Calculated properties

[r2SCAN-D4//ωB97X-D3(BJ)] electron-impact cracking of MoFCl2 gas to MoFCl⁺ + Cl + 2e⁻ (remark: not checked against measurements): 0 K thermochemical threshold energy = 12.77 eV
[optB88-vdW//rev-vdW-DF2] loss of one Cl atom from adsorbed AlCl3 to the Al/Co-terminated CoAl(110) surface, leaving AlCl2* and Cl* (remark: this method puts whole depositions too far uphill): energy of reaction with all species adsorbed separately = -0.30 eV
[r2SCAN meta-GGA] orthorhombic molybdenum mononitride (Pnma, no. 62), diffusion of interstitial silver, axes b < c < a (remark: not checked against measurements; the perfect host can distort, which makes this less sure): E_m along [010] = 2.55 eV, migration energy in the (001) plane = 2.90 eV, 3D migration barrier = 2.95 eV, transition-state solution energy of Ag, highest saddle, vs. elemental bulk Ag = 12.62 eV, E_int − E_min, with E_int for the true interstitial and E_min for the lowest-energy form, on a host site = 1.79 eV, migration barrier for purely interstitial diffusion, without occupying a host lattice site = 1.11 eV
[rev-vdW-DF2//r2SCAN+rVV10] O-covered W(110) at a coverage of 3.5 O atoms/nm², starting from the clean surface, removal of one surface atom as WO3(g), 0.85 nm² cell (remark: not checked against measurements; an upper bound): energy of removal at the most favourable site found, using surface ligands where any are needed = 10.89 eV
[r2SCAN ΔSCF on r2SCAN+rVV10 geometries] (0001) surface of AlN with three fluorine atoms for every four outermost aluminum atoms, surface Al atom (bonded to F and 3 N; 1.8 Å below the adsorbate-free surface's top heavy atom; Al-F 1.80 Å, Al-N 1.88 Å) beside reacted HCl (split into Cl (on Al) and H (on F)), coverage 1.00 per nm² (remark: its lab check passed, but had no case like this; the slab has an unscreened polarization field; other products may be lower): final-state term of ΔE_B(Al 2p3/2) relative to the substrate peak = 0.33 eV
[r2SCAN meta-GGA] amorphous InGaZnO_x (In/Ga/Zn molar ratio 2/1/2), O atom (bonded to 2 In, 1 Ga and 1 Zn; 3.97 Å from the defect) at interstitial H (charge -1; as H on metal; nearest metals Ga at 1.7 Å, In at 1.9 Å, In at 3.0 Å, Ga at 3.0 Å and In at 3.2 Å) (remark: not checked against measurements; a learned potential made the glass; usually not the lowest form at this charge; without the cell's charged background, about 0.2 eV higher per unit of positive charge; with the core hole its sign may differ): initial-state chemical shift of the O 1s binding energy from its mean in the defect-free film = 0.11 eV, initial-state O 1s core-level shift (CLS) from the same atom's binding energy in the pristine structure = -0.08 eV
[r2SCAN with semicore states] amorphous InGaZnO4 cooled from the melt at 3 K/ps, In atom (bonded to 5 O at 2.07 to 2.21 Å), defect-free, quenched sample 3 (remark: such values missed their lab check, which had only other elements; a learned potential made the glass): indium-115 quadrupolar coupling C_Q = 243 MHz
[r2SCAN+rVV10] substrate-free ZrO2 film with a thickness of 6 cation layers, cut parallel to the (100) plane of the polar Pca21 crystal, polar axis c, 1×2 cell, bare, doped with 1 Al for Zr and 1 interstitial H per 51 Å² cell, dopants in the outermost cation layer (remark: not checked against measurements; the doped film is only metastable; the k-mesh can miss a band edge): dopant-side surface ionization potential = 7.58 eV, ionization energy at the surface far from the dopants = 7.58 eV, dopant-side electron affinity = 3.57 eV, electron affinity (E_vac − E_C), far face = 3.57 eV, calculated band gap E_g (counting any surface states) = 4.01 eV
[r2SCAN meta-GGA] tetragonal iridium dioxide (P42/mnm, no. 136), F at a vacancy trap on the Ir sublattice, F next to 2 Ir and 1 O, host O displaced off the lattice sites: QTAIM atomic charge q(F) = -0.57 e, Bader atomic volume of fluorine = 11.0 Å^3
[DFT (PBEsol)] (0001)-oriented SiC (4H polytype) with one hydrogen atom bonded to each uppermost silicon atom, band of the rock of CH3 bonded to Si (the 3rd highest in wavenumber of 3 such; one mode per cell) at the reacting site after the step Si-H* + SiMe3(NMe2) → Si-SiMe3* + HNMe2, 1.0 nm² cell (remark: the product may have lower forms): wave number (harmonic) = 654 cm^-1
[harmonic transition-state theory on rev-vdW-DF2] the reaction Ta(CH3NCH2)(N(CH3)2)* → Ta(N(CH3)2)* + CH3NCH2* on N-terminated ε-TaN(10-11) (remark: this method missed its lab check on barriers): log10 of the forward rate constant in s⁻¹ at 200 °C = 4.4, log10 of the forward rate constant in s⁻¹ at 300 °C = 5.9, log10 of the forward rate constant in s⁻¹ at 400 °C = 7.0, log10(k_rev/s⁻¹) at 300 °C, per site at unit coverages = 4.5
[r2SCAN meta-GGA] β-Si3N4 (P63/m), Hf on Si's site next to Mg on Si's site, charge -2, C1 but nearly Cs symmetry, local vibrational mode: the 4th highest of 4, mostly of atoms other than the defect's Mg, in a phonon gap (remark: its lab check passed, but had no case like this; may lie within the host's longitudinal optical band): change in harmonic vibrational wavenumber when magnesium-26 replaces magnesium-24 in the defect center = -1.4 cm^-1, ν_harm(¹⁵N) − ν_harm(¹⁴N) for substitution of one N at a distance of 1.93 Å from the defect Mg = -16.6 cm^-1
[r2SCAN meta-GGA] Cl_Ni at the Σ11 (113)[1-10] symmetric tilt grain boundary in CaF2-type NiSi2, substituting on the most compressed Ni site, one solute atom per 0.72 nm² (remark: not checked against measurements; the solute relaxes over 1 Å off that site): energy change on moving the solute from a substitutional site in bulk NiSi2 to the segregation site = -1.07 eV
[LAK with a full core hole on r2SCAN geometries] amorphous InGaZnO_x (In/Ga/Zn molar ratio 3/1/1), O atom (neighbours Zn at 1.92 Å (which has 4 O), Zn at 1.94 Å (4 O), Zn at 1.96 Å (4 O), In at 2.17 Å (6 O); 2.98 Å from the defect) at an O vacancy (charge 0; the missing O was bonded to 2 In and 2 Zn; nearest metals In at 1.7 Å, Zn at 2.1 Å, In at 2.2 Å, Zn at 2.6 Å and Ga at 3.2 Å) (remark: such values missed their lab check; a learned potential made the glass): O K-edge NEXAFS onset shift referenced to the same atom without the defect = -0.12 eV, ΔE_centroid (O K-edge XAS, relative to the same atom without the defect) = 0.06 eV
[CCSD(T)//PBE0-D3(BJ)] the gas-phase reaction AsH2(tBu) → As(tBu) + H2 (remark: not checked against measurements): enthalpy of reaction at 298 K = 160.7 kJ mol⁻¹
[LDA on r2SCAN+rVV10 geometries] a free-standing (101) film of 6 cation layers cut from tetragonal (P42/nmc) Hf0.5Zr0.5O2, indexed on a 3.6 × 3.6 × 5.2 Å cell, Hf and Zr in alternate planes, bare, doped with 2 Gd for Hf and 1 O vacancy per 45 Å² cell, dopants in the outermost cation layer (remark: not checked against measurements; the doped film is only metastable): doping reaction energy (reactant: bixbyite Gd2O3, by-product: monoclinic HfO2) = -0.950 eV per Gd, vacuum-level offset of the doped film minus that of the undoped film (dopant-side face relative to the opposite face) = -0.17 eV